According to Meep, on r2SCAN+U, Mn$_7$IrO$_{16}$ in Cmmm (gap: HSE06, wavelength: 365, period: 100, width: 30, height: 150) has a wire-grid extinction ratio at 365 nm of 23.3 dB and a wire-grid transmittance at 365 nm of 68 %.